Computed values

| formula | symmetry | system | theory | remark | result |
|---|---|---|---|---|---|
| Hf$_{2}$NbVN$_{4}$(010) slab | Cm | 7.8 Å thick layer | optPBE-vdW | - | electronic DOS in a window of about ±0.2 eV centered on the Fermi energy 0.434 states/eV per atom |
| Hf$_{2}$RuSi$_{2}$(100) slab | P4/mbm | 12.5 Å thick layer | HSE12s | - | electronic DOS in a window of about ±0.2 eV centered on the Fermi energy 0.432 states/eV per atom |
| NbPt2 | Immm | (100) surface, 5.6 Å film | HSE03+SOC | - | electronic DOS in a window of about ±0.2 eV centered on the Fermi energy 0.815 states/eV per atom |
| NbVB(100) slab | I4/mmm | 8.2 Å thick layer | optB88-vdW | - | electronic DOS in a window of about ±0.2 eV centered on the Fermi energy 0.771 states/eV per atom |
| TaWMoSi$_{6}$(110) slab | I4mm | 4.5 Å thick layer | rev-vdW-DF2 | - | electronic DOS in a window of about ±0.2 eV centered on the Fermi energy 0.696 states/eV per atom |
| Fe$_{7}$Ni$_{3}$(100) slab | C2/m | 18.8 Å thick layer | PBEsol | - | electronic DOS in a window of about ±0.2 eV centered on the Fermi energy 1.189 states/eV per atom; spin polarization near E$_{F}$ -22.01 %; largest single-site spin moment (m$_{max}$) 2.902 μ_B |
| Ir$_{4}$PtAl$_{5}$ | P4/mmm | - | r²SCAN+SOC | - | electronic DOS in a window of about ±0.2 eV centered on the Fermi energy 0.169 states/eV per atom |
| SrY$_{2}$S$_{3}$ | P$\bar{3}$m1 | - | r²SCAN+SOC | - | electronic DOS in a window of about ±0.2 eV centered on the Fermi energy 0.319 states/eV per atom |
| Au$_{3}$In$_{4}$Sb$_{2}$(100) slab | Immm | 9.3 Å thick layer | PBEsol | - | electronic DOS in a window of about ±0.2 eV centered on the Fermi energy 0.406 states/eV per atom |
| TaRh(101) slab | P4/mmm | 18.2 Å thick layer | r2SCAN | - | electronic DOS in a window of about ±0.2 eV centered on the Fermi energy 0.722 states/eV per atom |
| Rh$_{3}$Al(100) slab | I4/mmm | 7.6 Å thick layer | BEEF-vdW | - | electronic DOS in a window of about ±0.2 eV centered on the Fermi energy 1.115 states/eV per atom |
| Hf$_{4}$C$_{2}$AsS(11$\bar{2}$0) slab | P$\bar{6}$m2 | 5.0 Å thick layer | PBEsol | - | electronic DOS in a window of about ±0.2 eV centered on the Fermi energy 0.525 states/eV per atom |
| Na$_{6}$MgSn$_{2}$(001) slab | C2/m | 9.2 Å thick layer | PBEsol | - | electronic DOS in a window of about ±0.2 eV centered on the Fermi energy 0.136 states/eV per atom |
| CaScNi2Al4 | Amm2 | (010) surface, 8.0 Å film | HSE06 | - | electronic DOS in a window of about ±0.2 eV centered on the Fermi energy 0.480 states/eV per atom |
| NiAs-type NiPo(10$\bar{1}$0) slab | - | 3.6 Å thick layer | PBEsol | - | electronic DOS in a window of about ±0.2 eV centered on the Fermi energy 0.807 states/eV per atom |
| La$_{3}$B$_{4}$ | Immm | - | HISS | - | electronic DOS in a window of about ±0.2 eV centered on the Fermi energy 0.514 states/eV per atom |
| AgCu$_{3}$ | P4/nmm | - | PBEsol | - | electronic DOS in a window of about ±0.2 eV centered on the Fermi energy 0.294 states/eV per atom |
| ScNbGe | P4/nmm | - | SCAN+rVV10 | - | electronic DOS in a window of about ±0.2 eV centered on the Fermi energy 0.950 states/eV per atom |
| Fe4CoSi | P4/mmm | - | LDA | - | electronic DOS in a window of about ±0.2 eV centered on the Fermi energy 0.749 states/eV per atom; spin polarization near E$_{F}$ -51.56 %; largest single-site spin moment (m$_{max}$) 2.805 μ_B |
| RuNiCu$_{2}$(11$\bar{2}$0) slab | R3m | 6.4 Å thick layer | HSE03 | doubtful: the cells may be in different spin or electronic states, so their differences needn't come from the stated change | electronic DOS in a window of about ±0.2 eV centered on the Fermi energy 0.343 states/eV per atom |
| ZrTa$_{2}$WC$_{4}$(100) slab | I$\bar{4}$m2 | 11.2 Å thick layer | r²SCAN+SOC | - | electronic DOS in a window of about ±0.2 eV centered on the Fermi energy 0.295 states/eV per atom |
| Ru$_{2}$Al$_{3}$(110) slab | I4/mmm | 8.7 Å thick layer | optB88-vdW | - | electronic DOS in a window of about ±0.2 eV centered on the Fermi energy 0.480 states/eV per atom |
| MgScS2 | R-3m | - | mBEEF | - | electronic DOS in a window of about ±0.2 eV centered on the Fermi energy 0.433 states/eV per atom; average band velocity magnitude at E$_{F}$ 4.487 10⁵ m/s |
| BaAuSn | Imm2 | - | OFR2 | - | electronic DOS in a window of about ±0.2 eV centered on the Fermi energy 0.348 states/eV per atom |
| MgTiAu$_{4}$(010) slab | Cmmm | 8.6 Å thick layer | WC | - | electronic DOS in a window of about ±0.2 eV centered on the Fermi energy 0.886 states/eV per atom |
| TiAgAl$_{2}$(100) slab | I$\bar{4}$m2 | 3.9 Å thick layer | PBEsol+SOC | - | electronic DOS in a window of about ±0.2 eV centered on the Fermi energy 1.286 states/eV per atom |
| BaPd$_{5}$Ga$_{2}$(010) slab | Immm | 10.6 Å thick layer | PBEsol | doubtful | electronic DOS in a window of about ±0.2 eV centered on the Fermi energy 0.345 states/eV per atom |
| InSbTe$_{4}$(010) slab | C2/m | 8.6 Å thick layer | mBEEF | - | electronic DOS in a window of about ±0.2 eV centered on the Fermi energy 0.389 states/eV per atom |
| La3Y2Au3 | - | (001) film, about 11 Å thick (on the ordered crystal's own axes) | HSE06 | - | electronic DOS in a window of about ±0.2 eV centered on the Fermi energy 1.084 states/eV per atom |
| Sr2Pd | I4/mcm | - | HSE06 | - | electronic DOS in a window of about ±0.2 eV centered on the Fermi energy 0.424 states/eV per atom |
| MgRhSb(110) slab | F$\bar{4}$3m | 8.7 Å thick layer | PBEsol | - | electronic DOS in a window of about ±0.2 eV centered on the Fermi energy 0.559 states/eV per atom |
| RuIr4 | I4/m | (100) surface, 6.0 Å film | PBEsol | - | electronic DOS in a window of about ±0.2 eV centered on the Fermi energy 1.405 states/eV per atom |